PBEsol+DMFT predicts that TiV2C2 (space group Immm) has a maximum long-time d-shell magnetic moment in the paramagnetic phase of 0.092 μB and a highest instantaneous on-site magnetic moment of the d electrons of 1.759 μB.
PBEsol+DMFT gives hexagonal chromium heminitride a maximum long-time d-shell magnetic moment in the paramagnetic phase of 0.465 μB, a highest instantaneous on-site magnetic moment of the d electrons of 2.061 μB and a mass enhancement m*/m of 1.543.
PBEsol+DMFT predicts that C replacing O in nickel(II) aluminate (space group I41/amd, No. 141) (1 out of 16) has a maximum long-time d-shell magnetic moment in the paramagnetic phase of 1.930 μB and a highest instantaneous on-site magnetic moment of the d electrons of 1.952 μB.
PBEsol+DMFT predicts that a neutral Al vacancy in V2AlN (space group P63/mmc) (32-atom cell) has a maximum long-time d-shell magnetic moment in the paramagnetic phase of 0.223 μB and a highest instantaneous on-site magnetic moment of the d electrons of 1.850 μB.
PBEsol+DMFT gives O replacing N (site 2 of 2) in Mo4N3 (space group Imm2, No. 44) (16.7% O substitution) a maximum long-time d-shell magnetic moment in the paramagnetic phase of 0.099 μB and a highest instantaneous on-site magnetic moment of the d electrons of 1.720 μB.
PBEsol+DMFT predicts that Co substituting for Mg (site 2 of 2) in Mg2SiO4 (space group P-3m1) (1 in 12) has a maximum long-time d-shell magnetic moment in the paramagnetic phase of 2.871 μB and a highest instantaneous on-site magnetic moment of the d electrons of 2.894 μB.
PBEsol+DMFT predicts that Ti2Mo2Se7Te (space group Pm, No. 6) has a maximum long-time d-shell magnetic moment in the paramagnetic phase of 0.478 μB, a highest instantaneous on-site magnetic moment of the d electrons of 1.879 μB and a mass enhancement m*/m of 1.287.
PBEsol+DMFT gives N replacing C (next to 6 V) in VTaCSi (space group P-3m1, No. 164) (1 out of 8) a maximum long-time d-shell magnetic moment in the paramagnetic phase of 0.157 μB and a highest instantaneous on-site magnetic moment of the d electrons of 1.784 μB.
PBEsol+DMFT gives 1T-vanadium(IV) selenide a maximum long-time d-shell magnetic moment in the paramagnetic phase of 0.613 μB and a highest instantaneous on-site magnetic moment of the d electrons of 1.927 μB.
PBEsol+DMFT gives V5Sb4 (space group I4/m, No. 87) a maximum long-time d-shell magnetic moment in the paramagnetic phase of 0.401 μB, a highest instantaneous on-site magnetic moment of the d electrons of 2.001 μB and a mass enhancement m*/m of 1.480.
PBEsol+DMFT gives In replacing Ge in nickel orthogermanate (space group I41/amd, No. 141) (1 out of 4) a maximum long-time d-shell magnetic moment in the paramagnetic phase of 1.858 μB and a highest instantaneous on-site magnetic moment of the d electrons of 1.901 μB.
PBEsol+DMFT predicts that V4Ru3Co (space group P4/mmm, No. 123) has a maximum long-time d-shell magnetic moment in the paramagnetic phase of 0.854 μB, a highest instantaneous on-site magnetic moment of the d electrons of 1.919 μB and a mass enhancement m*/m of 1.812.
PBEsol+DMFT predicts that MnAu5In (space group P4/mmm, No. 123) has a maximum long-time d-shell magnetic moment in the paramagnetic phase of 3.920 μB and a highest instantaneous on-site magnetic moment of the d electrons of 3.990 μB.
PBEsol+DMFT gives Cl replacing S (4-fold site) in trivanadium tetrasulfide (space group P63/m, No. 176) (12.5% Cl substitution) a maximum long-time d-shell magnetic moment in the paramagnetic phase of 0.410 μB and a highest instantaneous on-site magnetic moment of the d electrons of 1.871 μB.
PBEsol+DMFT predicts that FeIr7 (space group I4/mmm, No. 139) has a maximum long-time d-shell magnetic moment in the paramagnetic phase of 1.508 μB and a highest instantaneous on-site magnetic moment of the d electrons of 2.267 μB.
PBEsol+DMFT predicts that TaMnIrRh (space group I-4m2) has a maximum long-time d-shell magnetic moment in the paramagnetic phase of 3.042 μB and a highest instantaneous on-site magnetic moment of the d electrons of 3.337 μB.
PBEsol+DMFT gives Sn replacing Fe in naquite (iron monosilicide) (12.5% Sn substitution) a maximum long-time d-shell magnetic moment in the paramagnetic phase of 0.307 μB and a highest instantaneous on-site magnetic moment of the d electrons of 1.635 μB.
PBEsol+DMFT predicts that cubic perovskite BaMoO3 (space group Pm-3m, No. 221) has a maximum long-time d-shell magnetic moment in the paramagnetic phase of 0.494 μB and a highest instantaneous on-site magnetic moment of the d electrons of 1.790 μB.
PBEsol+DMFT predicts that Mn replacing Mg (4-fold site) in majindeite (Mg2Mo3O8) (1 out of 4) has a maximum long-time d-shell magnetic moment in the paramagnetic phase of 4.767 μB and a highest instantaneous on-site magnetic moment of the d electrons of 4.792 μB.
PBEsol+DMFT gives Au substituting for Ni (12-fold site) in ZrNi12 (space group C2/m) (1 in 24) a maximum long-time d-shell magnetic moment in the paramagnetic phase of 0.309 μB and a highest instantaneous on-site magnetic moment of the d electrons of 1.035 μB.
PBEsol+DMFT predicts that Ir replacing Rh in CrRh2Se4 (space group P-1, No. 2) (1 out of 8) has a maximum long-time d-shell magnetic moment in the paramagnetic phase of 3.781 μB and a highest instantaneous on-site magnetic moment of the d electrons of 3.945 μB.
PBEsol+DMFT predicts that the (100) facet of Ba2CuN2 (space group I4/mmm, No. 139) (film 4.0 angstroms in thickness) has a maximum long-time d-shell magnetic moment in the paramagnetic phase of 0.016 μB, a highest instantaneous on-site magnetic moment of the d electrons of 0.427 μB and a mass enhancement m*/m of 1.003.
PBEsol+DMFT gives a neutral Se vacancy (site 2 of 2) in Mo2VSe2Te4 (space group P3m1) (36-atom cell) a maximum long-time d-shell magnetic moment in the paramagnetic phase of 1.220 μB and a highest instantaneous on-site magnetic moment of the d electrons of 2.170 μB.
PBEsol+DMFT gives SrFeGa4 (space group Pmma, No. 51) a maximum long-time d-shell magnetic moment in the paramagnetic phase of 0.776 μB and a highest instantaneous on-site magnetic moment of the d electrons of 1.854 μB.
PBEsol+DMFT gives FePd7 (space group Fm-3m) a maximum long-time d-shell magnetic moment in the paramagnetic phase of 3.173 μB and a highest instantaneous on-site magnetic moment of the d electrons of 3.261 μB.
PBEsol+DMFT predicts that WMoRuCo5 (space group Amm2) has a maximum long-time d-shell magnetic moment in the paramagnetic phase of 0.290 μB, a highest instantaneous on-site magnetic moment of the d electrons of 1.766 μB and a mass enhancement m*/m of 1.472.
PBEsol+DMFT predicts that HfTaMn2 (space group Fm-3m, No. 225) has a maximum long-time d-shell magnetic moment in the paramagnetic phase of 0.311 μB, a highest instantaneous on-site magnetic moment of the d electrons of 1.859 μB and a mass enhancement m*/m of 1.350.
PBEsol+DMFT predicts that TiPbO4 (space group I41md, No. 109) has a maximum long-time d-shell magnetic moment in the paramagnetic phase of 0.033 μB and a highest instantaneous on-site magnetic moment of the d electrons of 1.135 μB.
PBEsol+DMFT predicts that Rh2Co (space group P-3m1) has a maximum long-time d-shell magnetic moment in the paramagnetic phase of 1.010 μB, a highest instantaneous on-site magnetic moment of the d electrons of 1.732 μB and a mass enhancement m*/m of 2.003.
PBEsol+DMFT predicts that VAu6Cu (space group Pmmm, No. 47) has a maximum long-time d-shell magnetic moment in the paramagnetic phase of 3.266 μB and a highest instantaneous on-site magnetic moment of the d electrons of 3.435 μB.
PBEsol+DMFT predicts that Zr2CoS4 (space group Cm, No. 8) has a maximum long-time d-shell magnetic moment in the paramagnetic phase of 0.843 μB and a highest instantaneous on-site magnetic moment of the d electrons of 1.578 μB.
PBEsol+DMFT predicts that Ti6C5O (space group C2/m) has a maximum long-time d-shell magnetic moment in the paramagnetic phase of 0.028 μB, a highest instantaneous on-site magnetic moment of the d electrons of 1.495 μB and a mass enhancement m*/m of 1.099.